## Sc₂S [P6₃mc, no. 186], point defect Nᵢ (q = 0), 24-atom supercell, Sc-rich conditions
HSE06 hybrid DFT results
remark: doubtful: it includes the strain energy of another functional's geometry
defect formation energy: -3.89 eV

## LaZn₂As₂, film with its surfaces parallel to the (101̄1) planes, film thickness ~10 Å, plane indexed on the ordered lattice
HLE17 results
density of electronic states g(E) within roughly 0.2 eV on either side of the Fermi level: 0.718 states/eV per atom

## HfPd₉Sn₂ [P4/mmm, no. 123], point defect Vac_Pd (q = 0) (site 3 of 4), 24-atom host supercell
MS1 results
density of electronic states g(E) within roughly 0.4 eV on either side of the Fermi level: 0.287 states/eV per atom

## V₈Ni [I4/mmm, no. 139], (100) facet, 13.0 Å thick film
r2SCAN meta-GGA results
remark: doubtful
net magnetic moment μ: 0.34 μB per atom

## Mg3Y3IrAgCu [P3]
DFT (PBEsol) results
density of electronic states g(E) within roughly 0.4 eV on either side of the Fermi level: 0.755 states/eV per atom

## eta-carbide-type Ti₄Cu₂O, point defect Cd_Cu, substitution level 1/8
r2SCAN meta-GGA results
a-axis lattice constant: 11.47 Å
mean dopant-site bond length (CN = 12): 2.782 Å
ΔV/V (per-atom volumes): 2.208 %

## NbWMo₂Si₈ [P4/mmm, no. 123], point defect Vac_Nb (q = 0), 48-atom host supercell
r2SCAN-L results
density of electronic states g(E) within roughly 0.4 eV on either side of the Fermi level: 0.241 states/eV per atom

## La5NiTe2 [Pbam], (100) surface, 4.0 Å film
HISS results
density of electronic states g(E) within roughly 0.2 eV on either side of the Fermi level: 1.185 states/eV per atom

## VNbO4 [Pbcn], (010) surface, 11.5 Å film
r2SCAN meta-GGA results
average nearest-neighbor distance: 1.892 Å
geometric slab thickness excluding atomic radii: 10.39 Å
shortest interatomic distance: 1.849 Å

## NaBeSb [P6₃/mmc, no. 194], (112̄0) facet, 8.3 Å thick film
TASK results
ionization potential: 4.74 eV

## InGa₂AlS₆ [C2/c, no. 15], (001) facet, 9.3 Å thick film
r2SCAN+SOC results
CBM depth below vacuum: 4.79 eV

## Y₈CN₃ [R3̄m, no. 166]
MVS results
density of electronic states g(E) within roughly 0.4 eV on either side of the Fermi level: 0.563 states/eV per atom

## Zr₃NbC₂N₂ [P6̄m2, no. 187], point defect Sb_Nb, substitution level 1/4
r2SCAN meta-GGA results
substitution energy: 6.96 eV

## chalcopyrite AgInSe₂ [I4̄2d, no. 122], (110) facet, 8.6 Å thick film
r2SCAN meta-GGA results
calculated minimum direct band gap: 1.426 eV
experimental value: bulk AgInSe2 (I-42d): band gap = 1.18 eV

## Ta₂V₂CN₃ [P3m1, no. 156], point defect Cᵢ (q = 0), 32-atom host supercell
HSE06 hybrid DFT results
density of electronic states g(E) within roughly 0.4 eV on either side of the Fermi level: 0.362 states/eV per atom

## fluorite-type PtSn2 [Fm-3m], Sc substituting for Sn, 1 in 16
MACE-MPA-0 (machine-learned potential) results
substitution energy: -1.92 eV

## WSnS3Se [Imm2]
rev-vdW-DF2 results
calculated VBM–CBM gap: 0.00 eV

## ZrWGe [Pnma, no. 62]
SevenNet-0 (machine-learned potential) results
remark: doubtful: it relaxed to a cell whose proportions differ from the given one's by over 8%
bulk modulus K: 165 GPa

## AgCu₈Se₆ [R3̄, no. 148]
HSE12s results
density of electronic states g(E) within roughly 0.4 eV on either side of the Fermi level: 0.417 states/eV per atom

## GaAlNAs [Pmn2₁, no. 31], (100) facet, 13.9 Å thick film
DFT-LDA results
remark: doubtful: it includes the strain energy of another functional's geometry
E_surf: 0.79 J/m²

## Sc2Ni3Si [P63/mmc], (10-10) surface, 4.3 Å film
HSE06 hybrid DFT results
density of electronic states g(E) within roughly 0.2 eV on either side of the Fermi level: 0.313 states/eV per atom

## FePt₄Ni₄ [I4/mmm, no. 139], (100) facet, 7.8 Å thick film
WC results
net magnetic moment μ: 0.81 μB per atom

## Ba2CdSb2 [Ibam], Li substituting for Cd, 25% Li
r2SCAN meta-GGA results
calculated largest gap near EF: 0.670 eV
calculated energy separation between the highest filled and lowest empty states: 0.000 eV

## Pd3S4 [Fd-3m]
r2SCAN meta-GGA results
a-axis lattice constant: 10.04 Å

## PdSeI2 [P-1], (010) surface, 6.3 Å film
HSE06 hybrid DFT results
calculated VBM–CBM gap: 0.00 eV

## La₂TiRh₄Si₃ [C222, no. 21], point defect Ga_Si (5-fold site), substitution level 1/9
r2SCAN meta-GGA results
density of electronic states g(E) within roughly 0.4 eV on either side of the Fermi level: 0.647 states/eV per atom

## CuGe2P3 [Cc], neutral P vacancy (site 3 of 3), 36-atom cell, from the pure elements
DFT-LDA results
remark: doubtful: it includes the strain energy of another functional's geometry
defect formation energy: 2.17 eV

## ZrTa₈Nb₂ [C2/m, no. 12], (001) facet, 21.4 Å thick film
r2SCAN meta-GGA results
density of electronic states g(E) within roughly 0.2 eV on either side of the Fermi level: 1.271 states/eV per atom

## IrAsTe [Pmn2₁, no. 31], (100) facet, 5.9 Å thick film
HSE06 hybrid DFT results
calculated VBM–CBM gap: 0.16 eV

## Sr₂Au [I4/mcm, no. 140], point defect Li_Au, substitution level 1/8
r2SCAN+SOC results
density of electronic states g(E) within roughly 0.4 eV on either side of the Fermi level: 0.760 states/eV per atom

## Hf₄S₇Se, isolated sheet
HSE06 hybrid DFT results
ionization potential: 6.67 eV

## LiBaBi [P6₃/mmc, no. 194]
sX-LDA results
calculated VBM–CBM gap: 0.75 eV